## ScBi2AlO6 (R3)
PBE results
K_0: 113 GPa

## ZnSiO3 (C2/m)
PBE results
K_0: 165 GPa
experimental value: ZnSiO3 (ilmenite): bulk modulus 216 GPa (K' assumed 4, static compression XRD)

## CuAg4Al (Pm)
EAM (force field) results
K_0: 111 GPa

## Ga2Al3P2As3 (Imm2)
PET-OMat-S+D3(BJ) (machine-learned potential) results
K_0: 76 GPa

## Y4As2S3 (P-6m2)
SevenNet-l3i5 (machine-learned potential) results
K_0: 69 GPa

## SnGe2O6 (C2)
rigid-ion Morse (force field) results
K_0: 10 GPa

## VGaSb (P3112)
PET-OMat-S (machine-learned potential) results
K_0: 125 GPa

## Cd4STe2Se (Pmm2)
Stillinger-Weber (force field) results
K_0: 48 GPa

## CoCu (P-6m2)
PBEsol results
K_0: 205 GPa

## BiSb7Te12 (R3m)
PET-OMat-S+D3(BJ) (machine-learned potential) results
K_0: 28 GPa

## Ga3Al2AsSb4 (Imm2)
PBEsol+D3 results
K_0: 58 GPa

## Ge4S2SeTe (Cm)
PBEsol results
K_0: 47 GPa

## bcc Ta
EAM (force field) results
K_0: 192 GPa
experimental value: bulk modulus 196.3 GPa (bcc, polycrystal, 298 K)

## ScZnAlO4 (R3m)
SevenNet-l3i5 (machine-learned potential) results
K_0: 175 GPa

## K5Cl3Br2 (Immm)
PET-OMat-S (machine-learned potential) results
K_0: 14 GPa

## InGaN2 (Cm)
PBE results
K_0: 142 GPa

## C (Fd-3m)
MACE-MPA-0 (machine-learned potential) results
K_0: 359 GPa
experimental value: bulk modulus 446 GPa (diamond)

## TiNbCN (P-6m2)
PET-OMat-S (machine-learned potential) results
K_0: 215 GPa

## AgCu6 (C2/m)
PET-OMAD-S (machine-learned potential) results
K_0: 147 GPa

## HfZr3TiN5 (R3m)
PET-MAD-S 1.6 (machine-learned potential) results
K_0: 216 GPa

## Li2CrO4 (Cmcm)
PET-OMAD-S (machine-learned potential) results
K_0: 54 GPa

## In2AlPAs2 (Imm2)
MACE-MPA-0 (machine-learned potential) results
K_0: 67 GPa

## GaAlAsSb (Pmm2)
PET-OMAD-S (machine-learned potential) results
K_0: 56 GPa

## Al2InB3As6 (Cm)
PET-OMat-S (machine-learned potential) results
K_0: 78 GPa